Simulation summary

Task: estimate the PBEsol result for Lu₂ZrTaN₄ (space group P2/m) (using the Sc₂ZrTaN₄ cell parameters).
Answer: density of states within about 0.2 eV of the Fermi level 0.261 states/eV per atom

Task: estimate the HSE06 result for Zn3CdHg2S6 (space group P1).
Answer: bulk modulus 66 GPa